DFT results

Calculations on F(O)–Sc(Hf) in m-HfO2 (charge -1, spin 1/2, on the O site with 3 Hf at a mean 2.08 Å, about C1 symmetry, nucleus: Hf with 7 O at 2.04 to 2.24 Å, 3.54 Å from the atom with the most spin) with r2SCAN on HSE06 geometries yield a Voronoi spin population of the atom of 0.012 electrons.
With hybrid DFT (HSE06), we obtain for the W(Si) defect in 3C-SiC (F-43m) (3C polytype, charge +1, spin 1/2, about D2d symmetry, nucleus: W with 4 C at 1.99 Å, part of the defect and with the most spin) a Voronoi spin population of the atom of 0.709 electrons, a spin-up minus spin-down s occupation in the atom's PAW sphere of 0.058 electrons, an atomic d spin population ρd (PAW sphere) of 0.662 electrons and a f-orbital spin population in the atom's PAW sphere of -0.001 electrons.